Simulation summary

A top Li atom (originally bonded to 5 F) carrying 1 Br (the surface has 1 F fewer) on LiF (100) surface (in-plane supercell area: 1.18 nm2) was studied in r²SCAN+rVV10, where its Bader charge q of the lithium atom equals 0.91 e, its outward atomic displacement of Li equals 0.11 Å, its length of the shortest bond between Li and a surface atom equals 1.87 Å and its CN of Li to the surface (remaining bonds, excluding ligands) equals 4.
Within r2SCAN meta-GGA, interstitial Li in cubic CeO₂ is found to have a lithium Bader net charge at a total defect charge of +1 of 0.89 e.